Within PBE+D2, Al₃PAs₂ [P3m1] is found to have an electron effective mass of 0.32 m_0.

Experimentally, Cu2O (Pn-3m) has an electron mass of 1 m_e. Within DFT-LDA, Cu2O [Pn-3m] is found to have an electron effective mass of 0.96 m_0.

MgZn2Se3 [Imm2] was studied in mBJ, where its electron effective mass equals 0.22 m_0.

Within DFT (PBE), PbSi₅C₆ [P3m1] (remark: doubtful: the gap is so narrow that the bands may be inverted) is found to have an electron effective mass of 0.45 m_0.

Within PBE+D3(BJ), AlPO₄ [I-4] is found to have an electron effective mass of 0.54 m_0.

Within DFT (PBEsol), a free-standing 2D crystal of O₃Br is found to have an electron effective mass of 2.95 m_0.

Within GLLB-SC, Sn₂MgGeO₄ [Cm] is found to have an electron effective mass of 0.66 m_0.

Within DFT (PBEsol), ScGaAlN3 [Imm2] is found to have an electron effective mass of 0.49 m_0.

GeSnS2Se2 [P3m1] was studied in r2SCAN meta-GGA, where its electron effective mass equals 0.37 m_0.

ZrHfCaBaO₆ [Pmmm] (on the lattice of BaPbHfZrO6) was studied in r2SCAN meta-GGA, where its electron effective mass equals 0.51 m_0.

Y2Sc2GaN5 [R3m] was studied in DFT (PBEsol), where its electron effective mass equals 0.27 m_0.

When AlSb (F-43m) is measured, the electron mass is 0.39 m_e (300 K). Within DFT (PBE), cubic AlSb (remark: doubtful) is found to have an electron effective mass of 0.17 m_0.

Al3B4N7 [Cm] (at 2 GPa) was studied in DFT-LDA, where its electron effective mass equals 0.56 m_0.

Within DFT (PBE), Sn₂Hg₃MgSe₈ [C2] is found to have an electron effective mass of 0.07 m_0.

SiSn [F-43m] (+2% uniaxial strain along [111]) was studied in DFT (PBE) (remark: doubtful: the gap is so narrow that the bands may be inverted), where its electron effective mass equals 0.02 m_0.

Within DFT (PBE), wurtzite MgTe [P63mc] (+3% biaxial strain in the (10-10) plane, other dimensions held) is found to have an electron effective mass of 0.17 m_0.